- Cu2O6S (No. 15): r2SCAN formation energy -0.8 eV/atom